DFT results

Crystal; Space group; System; Functional; Remark; Result; measured
monoclinic GeSi₂Sn₃ (0 1 0) surface; Cm, monoclinic; 6.4 Å film with H-terminated surfaces; HSE06; -; ionization energy 4.97 eV; -
Co3Sn2S2; R-3m; neutral Sn vacancy (6-fold site), 28-atom cell; r²SCAN; -; "mean outward relaxation of the nearest neighbours around the defect 0.149 angstrom; largest atomic shift in the host crystal 0.160 angstrom"; -
tetragonal Au₄Ba₃La; P4/mmm, tetragonal; neutral antisite lanthanum on the barium sublattice (8-fold site), calculated in a cell of 32 atoms; PBEsol; -; electronic DOS in a window of about ±0.4 eV centered on the Fermi energy 0.741 states/eV per atom; -
SnGe2SeTe2; Cm; (010) surface, 4.2 Å film; optB86b-vdW; doubtful: it includes the strain energy of another functional's geometry; surface energy per unit area 0.34 J m-2; -
monoclinic Ba₂Cu₂S₅Th; C2/m, monoclinic; neutral missing sulfur atom (site 3 of 3), calculated in a cell of 30 atoms; r²SCAN; -; largest atomic shift in the host crystal 0.616 angstrom; -
monoclinic CClO₂Pb; C2/m, monoclinic; tellurium-on-chlorine substitution, 1 out of 8; r²SCAN; -; "M_tot per cell 1 μB; maximum site-projected spin moment 0.607 μB"; -
rhombohedral Cd₂In₂O₅ (112̄0) surface; R3m, rhombohedral; 3.5-Å-thick slab; HSEsol+SOC; -; calculated bandgap 2.20 eV; -
orthorhombic Al₂As₃In₂P; Amm2, orthorhombic; selenium-on-arsenic substitution (site 1 of 2), 1 out of 12; PBEsol; -; ΔE_sub 0.26 eV; -
I₂Mg₂Se; -; phosphorus-on-selenium substitution in a sheet, 1 out of 9; r²SCAN; -; "unit-cell parameter a 4.020 angstrom; thickness between the outermost atoms 6.622 angstrom; ⟨d⟩ from the doped site to its 6 NNs 2.673 angstrom; areal strain based on area per atom -0.992 %"; -
Co7Ga; Fm-3m; Ge substituting for Ga, 1 in 4; r2SCAN+rVV10; -; ΔE_sub 0.25 eV; -
hexagonal InNSc₂ (101̄0) surface; P6₃/mmc, hexagonal; 8.4-Å-thick slab; HSE06; -; calculated bandgap 0.00 eV; -
trigonal Bi₂Hf₃P₂Ti (112̄0) surface; P3m1, trigonal; 3.8-Å-thick slab; GAM; -; electronic DOS in a window of about ±0.2 eV centered on the Fermi energy 0.647 states/eV per atom; -
monoclinic MoS₄V; C2/m, monoclinic; -; r2SCAN+D3(BJ); -; mean spacing of neighbouring layers 6.004 angstrom; -
cubic Fe₄InTi; F4̄3m, cubic; neutral antisite iron on the titanium sublattice, 24 atoms per supercell, pure elements as reference; PET-OMat-S (machine-learned potential); -; ΔEf 1.78 eV; -
WCr3Al2C2; P3m1; -; PET-OMat-S (machine-learned potential); -; bulk modulus B0 177 GPa; -
rhombohedral Mg₃Pb₄S₃Se₄; R3m, rhombohedral; neutral antisite lead on the magnesium sublattice (site 3 of 3), calculated in a cell of 42 atoms; r²SCAN; -; "mean outward relaxation of the nearest neighbours around the defect 0.208 angstrom; largest atomic shift in the host crystal 0.235 angstrom"; -
orthorhombic CsRbSbTl (1 0 0) surface; Imm2, orthorhombic; 4.6-Å-thick slab; MS-B86bl; -; CBM depth below vacuum 0.90 eV; -
Mg3NiO4; Cmmm; neutral Mg vacancy (site 1 of 2), 32-atom cell; AK13; -; "M_tot per cell 6 μB; maximum site-projected spin moment 1.445 μB"; -
orthorhombic Gd₅LaMg₂Pt; Amm2, orthorhombic; -; PET-OMat-S (machine-learned potential); -; "G_Hill 16.75 GPa; VRH-averaged elastic modulus E 43.73 GPa; maximum zone-centre phonon frequency ω_max of the modelled cell 195.9 cm-1; Hill-averaged Poisson ratio 0.306; polycrystalline longitudinal elastic wave velocity vl 2.880 km/s; transverse wave speed cT in a polycrystalline solid 1.524 km/s"; -
Mg2ScZn; F-43m; neutral Sc-on-Mg antisite (next to 4 Mg and 4 Zn), 32-atom cell, from the pure elements; r2SCAN+D3(BJ); -; ΔEf -0.07 eV; -
trigonal NiS₄Ta₂; P3̄m1, trigonal; 2D slab, 2 ML; r2SCAN+rVV10; -; "electronic DOS in a window of about ±0.2 eV centered on the Fermi energy 0.362 states/eV per atom; spin polarization P close to the Fermi level -16.75 %"; -
SnGe3; I-42d; neutral Sn vacancy, 32-atom cell; r²SCAN; -; electronic DOS in a window of about ±0.4 eV centered on the Fermi energy 0.195 states/eV per atom; -
trigonal Cd₆S₂Se₃Te; P3m1, trigonal; neutral missing cadmium atom (site 6 of 6), 48 atoms per supercell, pure elements as reference; r²SCAN; doubtful; ΔEf 3.40 eV; -
monoclinic AsBiRu (0 1 0) surface; P2₁/c, monoclinic; 12.9-Å-thick slab; r²SCAN; -; surface energy per unit area 0.90 J m-2; -
cubic AgLaZn₂ (1 1 0) surface; Fm3̄m, cubic; 12.1-Å-thick slab; HISS; -; electronic DOS in a window of about ±0.2 eV centered on the Fermi energy 0.406 states/eV per atom; -
Ti3TaAl2C2; P3m1; Hf substituting for Ti (site 2 of 3), 1 in 12; SOGGA; doubtful: it includes the strain energy of another functional's geometry; ΔE_sub 0.22 eV; -
rhombohedral Cu₂Ge₂Mg₂Y; R3̄m, rhombohedral; indium-on-germanium substitution, 1 out of 8; PBEsol; -; electronic DOS in a window of about ±0.4 eV centered on the Fermi energy 0.244 states/eV per atom; -
FeNi5P; P4/mmm; -; r²SCAN; -; "unit-cell parameter a 3.567 angstrom; lattice parameter c 6.164 angstrom"; -
rhombohedral STeY₂; R3m, rhombohedral; phosphorus-on-tellurium substitution, 1 out of 13; r²SCAN; -; "unit-cell parameter a 4.024 angstrom; lattice parameter c 21.24 angstrom; ⟨d⟩ from the doped site to its 6 NNs 2.944 angstrom; change in cell volume per atom -0.736 %"; -
tetragonal Co₈Rh; I4/mmm, tetragonal; -; PBEsol; -; average volume per atom 10.9 Å^3/atom; -
orthorhombic Mn₅Ni₆Pt; Pmmm, orthorhombic; neutral missing nickel atom (next to 8 Mn and 4 Ni), 24 atoms per supercell, pure elements as reference; SevenNet-0 (machine-learned potential); -; ΔEf 1.06 eV; -
orthorhombic GeS₂; Fdd2, orthorhombic; tellurium-on-germanium substitution (site 2 of 2), 1 out of 12; r²SCAN; -; "calculated largest Eg near the Fermi energy 2.454 eV; calculated electronic gap between occupied and empty levels 2.454 eV"; undoped GeS2 (amorphous): optical gap 3.2 eV (298 K, approximate)